Simulation summary

In5Ba3 [P63/mmc, No. 194], neutral In-on-Ba antisite defect (18-fold site), simulation box of 32 atoms / r2SCAN meta-GGA / density of states within about 0.4 eV of the Fermi level: 0.517 states/eV per atom
CaRh2Al2 [P4/nmm], neutral Al vacancy (5-fold site), 30-atom cell / vdW-DF2 / density of states within about 0.4 eV of the Fermi level: 0.406 states/eV per atom
ordered Fe3Sn0.5Si0.5 [P4/mmm, No. 123], Al dopant on a Fe site (8-fold site), sublattice concentration 1/24 / GGA-PBEsol / density of states within about 0.4 eV of the Fermi level: 0.954 states/eV per atom / spin polarisation near the Fermi level: -13.94 % / net spin moment of the cell: 38.44 μB / largest spin moment on one atom: 2.659 μB
Cu2Ni3Ca [P6/mmm, No. 191], Fe dopant on a Ni site, sublattice concentration 1/18 / GGA-PBEsol / density of states within about 0.4 eV of the Fermi level: 0.909 states/eV per atom / spin polarisation near the Fermi level: -13.75 % / net spin moment of the cell: 4.129 μB / largest spin moment on one atom: 2.679 μB
InSrBa2 [P4mm, No. 99] / r2SCAN+SOC / density of states within about 0.4 eV of the Fermi level: 1.119 states/eV per atom
Sr4Zn [Pm-3m] / HSE06 hybrid DFT / density of states within about 0.4 eV of the Fermi level: 1.130 states/eV per atom
AlAgRuMo5 [Pmm2, No. 25], Cd dopant on an Al site, sublattice concentration 1/4 / GGA-PBEsol / density of states within about 0.4 eV of the Fermi level: 0.631 states/eV per atom
γ-Ti3O5 [C2/c, No. 15] / OFR2 / density of states within about 0.4 eV of the Fermi level: 0.689 states/eV per atom
Ir4YSr [F-43m, No. 216] / r2SCAN+D3(BJ)-ATM / density of states within about 0.4 eV of the Fermi level: 0.728 states/eV per atom
Al3Ru6Ta2Ti [P-3m1, No. 164], neutral missing Ru atom (next to 4 Al, 1 Ta and 3 Ti), simulation box of 36 atoms / GGA-PBEsol / density of states within about 0.4 eV of the Fermi level: 0.435 states/eV per atom
Mn2Fe3Co [P3m1], Zn substituting for Co, 1 in 6 / HSE06 hybrid DFT / density of states within about 0.4 eV of the Fermi level: 0.250 states/eV per atom / spin polarisation near the Fermi level: -29.25 % / net spin moment of the cell: 101.2 μB / largest spin moment on one atom: 3.583 μB
RhNi2Cr [P4/mmm, No. 123] / r2SCAN meta-GGA (remark: doubtful) / density of states within about 0.4 eV of the Fermi level: 1.090 states/eV per atom / spin polarisation near the Fermi level: 67.90 % / largest spin moment on one atom: 2.855 μB
ordered Hf0.5Ti1.5Al [P-3m1, No. 164] / DFT-LDA / density of states within about 0.4 eV of the Fermi level: 1.028 states/eV per atom
Ga6Fe6Y [Immm, No. 71], neutral Y-on-Fe antisite defect (site 2 of 2), simulation box of 26 atoms / HSE06 hybrid DFT / density of states within about 0.4 eV of the Fermi level: 0.349 states/eV per atom / spin polarisation near the Fermi level: -20.98 % / net spin moment of the cell: 26.09 μB / largest spin moment on one atom: 2.918 μB
Sr4As3PF4 [Cm] / r2SCAN meta-GGA / density of states within about 0.4 eV of the Fermi level: 0.156 states/eV per atom / energy of mixing from SrAsF and SrPF in the Cmcm structure: 3.733 meV/atom
Pt7Mg [Fm-3m, No. 225] / GGA-PBEsol / density of states within about 0.4 eV of the Fermi level: 1.016 states/eV per atom
Al3SrSi [I4mm, No. 107], Zn dopant on a Si site, sublattice concentration 1/5 / r2SCAN meta-GGA / density of states within about 0.4 eV of the Fermi level: 0.313 states/eV per atom
Pt5Ba2Si [I4mm, No. 107], Pb dopant on a Si site, sublattice concentration 1/4 / MS1 / density of states within about 0.4 eV of the Fermi level: 0.384 states/eV per atom
AlB2-type MgB2 [P6/mmm, No. 191], Nb dopant on a Mg site, 12.5% Nb substitution / r2SCAN+D3(BJ)-ATM / density of states within about 0.4 eV of the Fermi level: 0.257 states/eV per atom
NiWTi2 [Fm-3m, No. 225], neutral missing Ti atom, simulation box of 32 atoms / r2SCAN+rVV10 / density of states within about 0.4 eV of the Fermi level: 0.790 states/eV per atom
Pd2Y3 [P4/mbm, No. 127], neutral Y interstitial, simulation box of 30 atoms / MS-B86bl (remark: doubtful: a label or description may not fit the structure that was computed) / density of states within about 0.4 eV of the Fermi level: 0.920 states/eV per atom
CaPdSn [P31m] / r2SCAN meta-GGA / density of states within about 0.4 eV of the Fermi level: 0.439 states/eV per atom
Zr2Cu2Ga3 [P21/m], neutral Ga-on-Zr antisite (9-fold site), 28-atom cell / HISS / density of states within about 0.4 eV of the Fermi level: 0.280 states/eV per atom
Zr2MgN3 [Pnma, No. 62], Cu dopant on a Mg site, sublattice concentration 1/8 / HSE06 hybrid DFT / density of states within about 0.4 eV of the Fermi level: 0.136 states/eV per atom